DFT results

* amorphous In-Zn oxide (In:Zn = 1:3), metal with a share of the trapped electrons at an O vacancy (charge 0): LAK ΔSCF on r²SCAN geometries (remark: not checked against measurements; a learned potential made the glass; most sites may ionize in a larger cell; some sites include a lasting rearrangement of the glass) average In 3d binding energy shift of the 5 In atoms coordinated by 5 O, with respect to the In average in the defect-free film -0.34 eV
* amorphous oxide of In and Ga in the atomic ratio 3:1, In atom (with a share of the trapped electrons; neighbours O at 2.12, 2.18, 2.19, 2.22 and 2.29 Å; nearest metal In at 3.07 Å; 2.4 Å from the defect) at an O vacancy (charge 0; the missing O was bonded to 4 In; nearest metals In at 1.7 Å, In at 2.2 Å, In at 2.4 Å, In at 2.8 Å and In at 3.3 Å): LAK ΔSCF on r²SCAN geometries (remark: not checked against measurements; a learned potential made the glass; it may ionize in a larger cell) In 3d chemical shift in binding energy, referenced to the average of all In sites in the defect-free film -0.31 eV
* SiO2 on InGaZnO4 (both amorphous), In atom (bonded to 5 O at 2.04 to 2.35 Å; 2.5 Å from the defect's centre; 4.5 Å into the amorphous InGaZnO4 from the interface) at C on O's site with added H (charge +5; 5.2 Å into the amorphous InGaZnO4 from the interface) in a stack: r²SCAN ΔSCF on HSE06 geometries (remark: atoms' shifts narrowly missed their lab check; one small model of the interface; includes a wider rearrangement of the stack; an unsure alignment; atoms move off their sites) E_B(In 3d, with defect) − E_B(In 3d, same atom without defect) 0.80 eV
* amorphous In-Ga-Zn-O (In:Ga:Zn = 1:4:1), In atom (neighbours O at 2.18, 2.20, 2.21, 2.26 and 2.47 Å; H at 1.78 Å; nearest metal Zn at 3.24 Å; 1.78 Å from the defect) at an O vacancy holding two H (charge 0; as two H on metals; the missing O was bonded to 1 In, 1 Ga and 1 Zn; nearest metals Zn at 2.1 Å, Ga at 2.2 Å, In at 2.6 Å, Ga at 2.8 Å and Zn at 3.1 Å): HSE06 ΔSCF on r²SCAN geometries (remark: not checked against measurements; a learned potential made the glass) In 3d chemical shift in binding energy, referenced to the average of all In sites in the defect-free film -0.29 eV
* amorphous In-Ga-Zn-O (In:Ga:Zn = 4:1:1), In atom (neighbours O at 2.12, 2.14, 2.15, 2.17 and 2.24 Å; H at 2.07 Å; nearest metal In at 3.18 Å; 2.07 Å from the defect) at an O vacancy holding two H (charge +2; as one H on metal and a hydroxyl; the missing O was bonded to 3 In; nearest metals In at 2.1 Å, In at 2.1 Å, In at 2.2 Å, In at 3.0 Å and In at 3.5 Å): r²SCAN ΔSCF (remark: not checked against measurements; a learned potential made the glass; the structure isn't a minimum in HSE06; without the cell's charged background, about 0.2 eV higher per unit of positive charge) In 3d chemical shift in binding energy, referenced to the average of all In sites in the defect-free film 0.23 eV
* amorphous In-Ga-Zn-O (In:Ga:Zn = 2:1:3), nearest metal to an H on metal at an O vacancy holding one H (charge -1; with two electrons trapped on metals): HSE06 ΔSCF on r²SCAN geometries (remark: not checked against measurements; a learned potential made the glass; without the cell's charged background, about 0.2 eV higher per unit of positive charge; most sites may ionize in a larger cell; some sites aren't minima in HSE06; some sites include a lasting rearrangement of the glass; most sites are probably less stable than at charge +1) average In 3d BE shift for the 3 sites with 4 O and 1 H nearest neighbors (vs. the In mean in the defect-free film) -0.05 eV, average In 3d BE shift for the 5 sites with 5 O and 1 H nearest neighbors (vs. the In mean in the defect-free film) -0.24 eV, average Zn 2p binding energy shift for 11 sites occupied by Zn, with respect to the Zn average in the defect-free film 0.19 eV, ΔE_B(Zn 2p) relative to the Zn average in the defect-free film (minimum of 11 Zn sites) -0.17 eV, Zn 2p chemical shift with respect to the average Zn 2p binding energy in the defect-free film, highest of 11 sites where that atom is zinc 0.62 eV, average Zn 2p BE shift for the 8 sites with 3 O and 1 H nearest neighbors (vs. the Zn mean in the defect-free film) 0.29 eV
* amorphous In-Zn oxide (In:Zn = 2:1), In atom (with a share of the trapped electrons; neighbours O at 2.09, 2.20, 2.20 and 2.46 Å; nearest metal In at 3.13 Å; 1.71 Å from the defect) at an O vacancy (charge 0; the missing O was bonded to 3 In and 1 Zn; nearest metals In at 1.7 Å, In at 2.2 Å, Zn at 2.3 Å, In at 2.7 Å and Zn at 3.4 Å): HSE06 ΔSCF on r²SCAN geometries (remark: not checked against measurements; a learned potential made the glass; it may ionize in a larger cell) In 3d chemical shift in binding energy, referenced to the average of all In sites in the defect-free film -0.78 eV
* bixbyite indium sesquioxide (Ia-3), (Zn_In–Zn_In) defect complex, charge 0, on the In site with 6 O at 2.13 to 2.23 Å, atom: In with 5 O at 2.10 to 2.20 Å, 3.5 Å from the defect: PBEsol ΔSCF on r²SCAN geometries (remark: such values missed their lab check, which had only other elements) In 3d XPS chemical shift vs. the equivalent site in the defect-free crystal 0.23 eV, In 3d XPS chemical shift vs. the mean of all indium sites in the defect-free crystal 0.24 eV